First-principles data

At the LAK on r2SCAN geometries level, an O atom (neighbours Zn at 1.88 Å (which has 3 O), Zn at 1.92 Å (4 O), Zn at 1.98 Å (4 O); 3.53 Å from the defect) at an O vacancy holding one H (charge 0; as H on metal; the missing O was bonded to 1 In and 3 Zn; nearest metals Zn at 1.6 Å, In at 2.1 Å, Zn at 2.1 Å, Zn at 2.1 Å and Zn at 3.1 Å) in a-In-Zn-O (cation ratio In:Zn = 1:3) (remark: a learned potential made the glass; it may ionize in a larger cell; this form is never the stable one in HSE06) shows a local s spin magnetization inside the PAW sphere of 0.004 electrons and a p-orbital spin population in the atom's PAW sphere of 0.048 electrons. At the HSE06 on r2SCAN geometries level, a Ga atom (neighbours O at 1.85, 1.89 and 1.98 Å; nearest metal Ga at 3.14 Å; 2.42 Å from the defect) with the most spin in its sphere at an O vacancy with one H 3.4 Å away (charge 0; as H on metal; the missing O was bonded to 3 Ga; the metals nearest to the vacant site are Ga at 2.2 Å, Ga at 2.4 Å, Ga at 2.6 Å, Ga at 3.1 Å and Ga at 3.3 Å) in amorphous Ga2O3 (remark: a learned potential made the glass; this form is never the stable one in HSE06) shows a local s spin magnetization inside the PAW sphere of 0.237 electrons, a p-orbital spin population in the atom's PAW sphere of 0.142 electrons and a local d spin magnetization in the PAW sphere of 0.001 electrons. According to LAK on r2SCAN geometries, an O atom (neighbours Ga at 1.91 Å (which has 3 O), In at 2.10 Å (5 O), In at 2.14 Å (6 O); 2.6 Å from the defect) at an O vacancy with one H 2.2 Å away (charge 0; as H on metal; the missing O was bonded to 3 Ga; the metals nearest to the vacant site are Ga at 1.6 Å, Ga at 1.7 Å, Ga at 2.4 Å, Ga at 3.7 Å and Ga at 3.7 Å) in a-InGaZnO (In:Ga:Zn = 1:4:1) (remark: a learned potential made the glass; this form is never the stable one in HSE06) has a local s spin magnetization inside the PAW sphere of 0.000 electrons and a p-orbital spin population in the atom's PAW sphere of 0.018 electrons. According to DFT-r2SCAN, an H atom (neighbours Ga at 1.72 Å (which has 4 O), Zn at 1.74 Å (3 O); nearest O at 2.48 and 2.61 Å) at an O vacancy holding one H (charge 0; as H on metal; the missing O was bonded to 2 Ga and 1 Zn; nearest metals Ga at 1.7 Å, Zn at 2.0 Å, Ga at 2.3 Å, Zn at 3.0 Å and Zn at 3.4 Å) in amorphous InGaZnO4 of low density (5.24 g/cm³) (remark: a learned potential made the glass; it may ionize in a larger cell; this form is never the stable one in HSE06) has a local s spin magnetization inside the PAW sphere of 0.003 electrons. At the LAK on r2SCAN geometries level, a Zn atom (neighbours O at 1.96, 1.98, 1.98, 2.02 and 2.36 Å; nearest metal Ga at 3.07 Å; 2.06 Å from the defect) at an O vacancy with one H 3.6 Å away (charge 0; as H on metal; the missing O was bonded to 2 Ga and 1 Zn; the metals nearest to the vacant site are Ga at 1.6 Å, Ga at 1.8 Å, Zn at 2.1 Å, Ga at 3.2 Å and Ga at 3.3 Å) in a-Ga-Zn-O (cation ratio Ga:Zn = 2:1) (remark: a learned potential made the glass; this form is never the stable one in HSE06) shows a local s spin magnetization inside the PAW sphere of -0.001 electrons, a p-orbital spin population in the atom's PAW sphere of -0.001 electrons and a local d spin magnetization in the PAW sphere of 0.001 electrons. At the LAK on r2SCAN geometries level, an H atom (neighbours Ga at 1.60 Å (which has 3 O), Ga at 2.02 Å (3 O); nearest O at 2.60 and 2.70 Å) at an O vacancy holding one H (charge 0; as H on metal; the missing O was bonded to 2 Ga and 2 Zn; nearest metals Ga at 1.7 Å, Ga at 1.9 Å, Zn at 2.2 Å, Zn at 2.4 Å and Zn at 3.5 Å) in amorphous Ga-Zn oxide (Ga:Zn = 1:1) (remark: a learned potential made the glass; this form is never the stable one in HSE06) shows a local s spin magnetization inside the PAW sphere of 0.017 electrons. According to DFT-r2SCAN, an O atom (neighbours Ga at 1.81 Å (which has 3 O), Ga at 1.88 Å (4 O), Ga at 2.07 Å (4 O); 1.85 Å from the defect) at an O vacancy holding one H (charge 0; as H on metal; the missing O was bonded to 1 In and 2 Ga; nearest metals Ga at 1.7 Å, In at 2.2 Å, Ga at 2.4 Å, Ga at 3.4 Å and Ga at 3.8 Å) in a-InGaZnO (In:Ga:Zn = 2:3:1) (remark: a learned potential made the glass; this form is never the stable one in HSE06) has a local s spin magnetization inside the PAW sphere of 0.006 electrons and a p-orbital spin population in the atom's PAW sphere of 0.063 electrons. According to HSE06 on r2SCAN geometries, an H atom (neighbours Zn at 1.69 Å (which has 3 O), Zn at 1.76 Å (4 O); nearest O at 2.41 and 2.55 Å) at an O vacancy with one H 2.7 Å away (charge 0; as H on metal; the missing O was bonded to 1 In and 2 Zn; the metals nearest to the vacant site are In at 1.7 Å, Zn at 2.2 Å, Zn at 2.5 Å, Zn at 2.6 Å and Zn at 3.1 Å) in amorphous In-Zn oxide (In:Zn = 1:5) (remark: a learned potential made the glass; this form is never the stable one in HSE06) has a local s spin magnetization inside the PAW sphere of 0.015 electrons. According to DFT-r2SCAN, a Ga atom (neighbours O at 1.85, 1.85 and 1.91 Å; nearest metal In at 3.16 Å; 1.86 Å from the defect) with the most spin in its sphere at an O vacancy with one H 2.6 Å away (charge 0; as H on metal; the missing O was bonded to 2 In and 1 Ga; the metals nearest to the vacant site are Ga at 1.9 Å, In at 2.3 Å, In at 2.3 Å, Ga at 3.0 Å and In at 3.4 Å) in a-In-Ga-O (cation ratio In:Ga = 3:1) (remark: a learned potential made the glass; this form is never the stable one in HSE06) has a local s spin magnetization inside the PAW sphere of 0.112 electrons, a p-orbital spin population in the atom's PAW sphere of 0.112 electrons and a local d spin magnetization in the PAW sphere of 0.001 electrons. According to LAK on r2SCAN geometries, an In atom (neighbours O at 2.09, 2.15, 2.21 and 2.32 Å; nearest metal Zn at 2.86 Å; 1.78 Å from the defect) with the most spin in its sphere at an O vacancy with one H 3.4 Å away (charge 0; as H on metal; the missing O was bonded to 1 In, 2 Ga and 1 Zn; the metals nearest to the vacant site are In at 1.8 Å, Zn at 2.0 Å, Ga at 2.5 Å, Ga at 3.2 Å and Ga at 3.3 Å) in a-InGaZnO (In:Ga:Zn = 1:2:1) (remark: a learned potential made the glass; this form is never the stable one in HSE06) has a local s spin magnetization inside the PAW sphere of 0.172 electrons, a p-orbital spin population in the atom's PAW sphere of 0.114 electrons and a local d spin magnetization in the PAW sphere of -0.003 electrons. According to LAK on r2SCAN geometries, a Zn atom (neighbours O at 1.89 and 1.90 Å; nearest metal Zn at 2.63 Å; 1.75 Å from the defect) with the most spin in its sphere at an O vacancy with one H 4.0 Å away (charge 0; as H on metal; the missing O was bonded to 1 Ga and 3 Zn; the metals nearest to the vacant site are Zn at 1.6 Å, Zn at 1.7 Å, Zn at 1.8 Å, Zn at 3.5 Å and Zn at 3.5 Å) in a-InGaZnO (In:Ga:Zn = 1:3:6) (remark: a learned potential made the glass; this form is never the stable one in HSE06) has a local s spin magnetization inside the PAW sphere of 0.104 electrons, a p-orbital spin population in the atom's PAW sphere of 0.076 electrons and a local d spin magnetization in the PAW sphere of 0.001 electrons. At the HSE06 on r2SCAN geometries level, a Zn atom (neighbours O at 1.97, 1.98, 1.99, 2.20 and 2.33 Å; nearest metal Ga at 2.90 Å; 4.15 Å from the defect) at an O vacancy with one H 2.5 Å away (charge 0; as H on metal; the missing O was bonded to 2 Ga and 1 Zn; the metals nearest to the vacant site are Ga at 1.7 Å, Ga at 1.8 Å, Zn at 2.4 Å, Ga at 2.9 Å and Ga at 3.1 Å) in a-Ga-Zn-O (cation ratio Ga:Zn = 5:1) (remark: a learned potential made the glass; this form is never the stable one in HSE06) shows a local s spin magnetization inside the PAW sphere of 0.002 electrons, a p-orbital spin population in the atom's PAW sphere of 0.002 electrons and a local d spin magnetization in the PAW sphere of 0.001 electrons. According to LAK on r2SCAN geometries, an H atom (neighbours Zn at 1.74 Å (which has 3 O), Zn at 1.80 Å (3 O), Ga at 2.15 Å (3 O); nearest O at 2.55 and 2.60 Å) at an O vacancy holding one H (charge 0; as H on metal; the missing O was bonded to 1 Ga and 2 Zn; nearest metals Ga at 1.6 Å, Zn at 1.9 Å, Zn at 1.9 Å, Zn at 2.9 Å and Ga at 3.2 Å) in a-Ga-Zn-O (cation ratio Ga:Zn = 1:5) (remark: a learned potential made the glass; it may ionize in a larger cell; this form is never the stable one in HSE06) has a local s spin magnetization inside the PAW sphere of 0.052 electrons. According to DFT-r2SCAN, an In atom (neighbours O at 2.07, 2.13, 2.15, 2.18 and 2.22 Å; nearest metal In at 2.93 Å; 5.6 Å from the defect) at an O vacancy holding one H (charge 0; as H on metal; the missing O was bonded to 3 In; nearest metals In at 1.8 Å, In at 2.3 Å, In at 2.3 Å, Zn at 3.1 Å and In at 3.5 Å) in a-In-Zn-O (cation ratio In:Zn = 2:1) (remark: a learned potential made the glass; it may ionize in a larger cell; this form is never the stable one in HSE06) has a local s spin magnetization inside the PAW sphere of 0.002 electrons, a p-orbital spin population in the atom's PAW sphere of 0.001 electrons and a local d spin magnetization in the PAW sphere of 0.000 electrons. At the HSE06 on r2SCAN geometries level, an O atom (neighbours Zn at 1.90 Å (which has 4 O), Zn at 1.95 Å (4 O), In at 2.00 Å (4 O); 2.76 Å from the defect) at an O vacancy holding one H (charge 0; as H on metal; the missing O was bonded to 3 In; nearest metals In at 2.0 Å, In at 2.0 Å, In at 2.3 Å, Zn at 2.8 Å and Zn at 3.0 Å) in a-InGaZnO (In:Ga:Zn = 4:2:3) (remark: a learned potential made the glass; it may ionize in a larger cell; this form is never the stable one in HSE06) shows a local s spin magnetization inside the PAW sphere of 0.004 electrons and a p-orbital spin population in the atom's PAW sphere of 0.064 electrons.